A neutral Cd-on-Hg antisite defect (site 1 of 2) in CdHgZnSe3 (No. 1) (24-atom supercell, referenced to the pure elements) was studied in SevenNet-0 (machine-learned potential), where its formation energy equals -0.86 eV.
Zr2PtPdAlGa (No. 38) was studied in r2SCAN, where its volume equals 17.2 Å³/atom.
Within PBEsol, a Pt-on-Ru substitution in RuSn2 (No. 140) (1-in-8 replacement) is found to have a density of states within about 0.4 eV of the Fermi level of 0.587 states/eV per atom.
Within r2SCAN, a P-on-C substitution in TaMo3C2N2 (No. 187) (1-in-8 replacement) is found to have a lattice constant a of 2.941 Å, a lattice constant c of 11.44 Å, a mean distance from the doped site to its 6 nearest neighbours of 2.347 Å and a change in volume per atom of 2.985 %.